Calculations on ordered BiTa1.5Nb1.5S6 (#189) (elements: Nb and Ta) with HSE06 yield a minimum Nb/Ta site-exchange energy of -0.07 eV.